First-principles data

compound; space group; system; method; density of states within about 0.4 eV of the Fermi level [states/eV per atom]
δ-Al3Pd2; -; Pt(Pd) defect, 1 in every 12 substituted; MS2; 0.243
Pt2Si; #157; Au(Pt) defect (11-fold site), 1 in every 18 substituted; DFT (PBEsol); 0.141
GeReTi; #157; Ge(Ti)⁰ defect, cell size N_atoms = 27; DFT (PBE); 0.371
Si2TiV; #47; W(V) defect, W doping level: 25%; DFT (PBE); 0.660